First-principles data

formula  symmetry  system  method  remark  ΔE_f [eV]
Ag-Cu-Al compound Ag2CuAl2  Imm2  neutral Al-on-Cu antisite defect (Al(Cu)), 35-atom cell, from the pure elements  DFT (r2SCAN)  doubtful  0.01
In5AlP6 (indium aluminum phosphide)  C2  neutral P self-interstitial (P(i)), 36-atom cell, from the pure elements  r2SCAN+D4  -  3.06
Cs2SiS3  C2/m  neutral Si vacancy defect (Vac(Si)), 36-atom cell, from the pure elements  DFT (PBEsol)  -  4.23
Si5C3  I-42m  neutral Si self-interstitial (Si(i)), 32-atom cell, C-rich  hybrid DFT (HSE06)  doubtful: it includes the strain energy of another functional's geometry  5.48
NiAuIn4  P4/mmm  neutral Ni vacancy, 24-atom cell, from the pure elements  AM05  doubtful: it includes the strain energy of another functional's geometry  0.74
Ti-Ta-Co-Pt compound TiTaCo4Pt2  Pmm2  neutral Co-on-Pt antisite defect (Co(Pt)) (next to 6 Co, 2 Pt and 4 Ta), 32-atom cell, from the pure elements  r2SCAN+rVV10  doubtful  0.74
Cs2ZnF5 (cesium zinc fluoride)  P4/mmm  neutral H interstitial (H(i)), 32-atom cell, from the pure elements  DFT (r2SCAN)  -  -3.13
Cu2HgBr3I  P1  neutral Br-on-I antisite defect (Br(I)), 35-atom cell, from the pure elements  PET-MAD-S 1.6 (machine-learned potential)  -  -0.18
ZrTi4VN6  P1  neutral N vacancy (next to 3 Ti, 2 V and 1 Zr), 36-atom cell, from the pure elements  hybrid DFT (HSE06)  doubtful: it includes the strain energy of another functional's geometry  2.46
ScFeCo2C (scandium iron cobalt carbide)  P4/mmm  neutral C vacancy defect (Vac(C)), 30-atom cell, from the pure elements  DFT (PBEsol)  -  1.38
TaW4S9Te  R3m  neutral W vacancy defect (Vac(W)) (site 1 of 4), 45-atom cell, from the pure elements  r2SCAN+rVV10  -  5.75
In4Ga3AlSe8 (indium gallium aluminum selenide)  P-42m  neutral Al-on-In antisite defect (Al(In)), 32-atom cell, from the pure elements  MS-PBEl  doubtful: it includes the strain energy of another functional's geometry  0.48